Calculated properties

ordered Zr0.25Hf0.75O2 [No. 21], under biaxial strain of +2% in the (010) plane by HSE06@PBE => calculated minimum direct energy gap 5.942 eV